Computed values

interstitial H in amorphous InGaZnO4 (cooling rate of 3 × 10¹² K/s), number of atoms: 168, sample index: 6 by HSE06 (remark: a learned potential made the glass; the activation energy is too high, to judge by measurements) -> percolation threshold energy for long-range hopping above the most stable site, charge state +1 1.61 eV